DFT results

| Crystal | Symmetry | System | Functional | Result | experimental value |
|---|---|---|---|---|---|
| Ti2PtAu | P4/mmm | (110) surface, 6.0 Å film | DFT (PBEsol) | average nearest-neighbor distance 2.687 angstrom; distance between the top and bottom atomic planes of the slab 4.005 angstrom; minimum atomic pair distance r_min 2.630 angstrom | - |
| CuGaSSe | Cc | (0 1 0) facet, 7.8 Å film | DFT (PBE) | theoretical bandgap energy 1.16 eV | bulk CuGaSSe (I-42d): optical gap 1.92 eV (absorption) |
| TiSi3C4 | P3m1 | - | DFT (PBE) | average volume per atom 11.2 Å^3/atom | - |
| MoFe2B4 | Immm | (001) surface, 12.5 Å film | WC | density of states within about 0.2 eV of the Fermi energy 0.476 states/eV per atom; electron spin polarization in an energy window around E_F -47.81 %; largest on-site spin moment 1.843 Bohr magnetons | - |